Calculated properties

compound & space group & system & theory & result \\
\hline
SeO$_{2}$ & Pmc2$_{1}$ & ε$_{biax}$ = +1% in the (010) plane & r²SCAN+D3(BJ) & mean electron mass 0.98 m_e \\
MoCo$_{3}$B$_{2}$ & P6/mmm & in the NbCo$_{3}$B$_{2}$ lattice & PBEsol & largest spin moment on one atom 0.000 μB \\